- CuO (P4₂/mmc, No. 131), bromine at the oxygen position, 1 in 16: optB86b-vdW density of electronic states g(E) within roughly 0.4 eV on either side of the Fermi level 0.569 states/eV per atom